Q: What does DFT-PBEsol give for monoclinic MoW4 (C2/m)?
A: The density of states within about 0.2 eV of the Fermi energy is 0.463 states/eV per atom.

Task: estimate the DFT-r2SCAN result for a (11-20)-oriented trigonal HfN3VZr surface (P3m1) (t_film = 7.9 Å) (remark: doubtful).
Answer: density of states within about 0.2 eV of the Fermi energy 0.560 states/eV per atom

Q: What does DFT-PBEsol give for a (10-10)-cut slab of Ag (approx. thickness 7 Å, In instead of the outermost Ag) (remark: doubtful)?
A: The density of states within about 0.2 eV of the Fermi energy is 0.297 states/eV per atom.

Task: estimate the DFT-PBE result for a (110)-oriented orthorhombic In4Ni surface (Ccce) (t_film = 10.9 Å).
Answer: density of states within about 0.2 eV of the Fermi energy 0.538 states/eV per atom